CuAgK2F6 in Fm-3m was studied in r²SCAN+U, where its highest spin moment in any atom-centred sphere equals 1.01 Bohr magnetons.
Cd3Sr5 in I4/mcm was studied in r²SCAN, where its highest spin moment in any atom-centred sphere equals 0.24 Bohr magnetons.
Within r²SCAN, Pd6Fe2Sb in Fmmm is found to have a highest spin moment in any atom-centred sphere of 3.46 Bohr magnetons.
Within r²SCAN+U, ZrMnO4 in P2/c is found to have a highest spin moment in any atom-centred sphere of 2.53 Bohr magnetons.
Within r²SCAN, Ru3CrP2 in Pmc21 is found to have a highest spin moment in any atom-centred sphere of 2.93 Bohr magnetons, an avg. spin splitting (VBM − 1 eV to VBM) of 0.037 eV, a splitting between spin-up and spin-down bands averaged over the bottom 1 eV of empty states of 0.048 eV, a maximal spin polarization P of the charge current of 12 % and an energy of the lowest competing magnetic order relative to the lowest altermagnetic order of 34 meV per magnetic atom.
Within r²SCAN, La2CrN3 in Immm is found to have a highest spin moment in any atom-centred sphere of 2.12 Bohr magnetons.
Within r²SCAN, Ce4CmO10 in I4/mmm is found to have a highest spin moment in any atom-centred sphere of 5.80 Bohr magnetons.
ScVGe in I4/mmm was studied in r²SCAN, where its highest spin moment in any atom-centred sphere equals 1.81 Bohr magnetons and its energy of the lowest competing magnetic order relative to the lowest altermagnetic order equals -18 meV per magnetic atom.
PtPdV2 in P4/mmm was studied in r²SCAN, where its highest spin moment in any atom-centred sphere equals 1.23 Bohr magnetons, its avg. spin splitting (VBM − 1 eV to VBM) equals 0.075 eV, its splitting between spin-up and spin-down bands averaged over the bottom 1 eV of empty states equals 0.081 eV, its maximal spin polarization P of the charge current equals 9 % and its energy of the lowest competing magnetic order relative to the lowest altermagnetic order equals 11 meV per magnetic atom.
ordered SrW0.5Mo0.5O3 in P21/c was studied in r²SCAN+U, where its highest spin moment in any atom-centred sphere equals 1.62 Bohr magnetons, its avg. spin splitting (VBM − 1 eV to VBM) equals 0.008 eV, its splitting between spin-up and spin-down bands averaged over the bottom 1 eV of empty states equals 0.011 eV and its energy of the lowest competing magnetic order relative to the lowest altermagnetic order equals 17 meV per magnetic atom.
Within r²SCAN, MgRuO4 in P2/c is found to have a highest spin moment in any atom-centred sphere of 0.82 Bohr magnetons.
Within r²SCAN, Sc8MgNi2 in C2/m is found to have a highest spin moment in any atom-centred sphere of 0.43 Bohr magnetons.
In2Y9La in P4/mmm was studied in r²SCAN, where its highest spin moment in any atom-centred sphere equals 0.48 Bohr magnetons.
Within r²SCAN+U, NpAcLiO5 in C2/c is found to have a highest spin moment in any atom-centred sphere of 1.01 Bohr magnetons, an avg. spin splitting (VBM − 1 eV to VBM) of 0.026 eV, a splitting between spin-up and spin-down bands averaged over the bottom 1 eV of empty states of 0.015 eV and an energy of the lowest competing magnetic order relative to the lowest altermagnetic order of -0.1 meV per magnetic atom.
Sc3CoNa3O8 in R-3m was studied in r²SCAN+U, where its highest spin moment in any atom-centred sphere equals 1.15 Bohr magnetons.
BaCo3V2O10H2 in R-3m was studied in r²SCAN+U, where its highest spin moment in any atom-centred sphere equals 2.54 Bohr magnetons.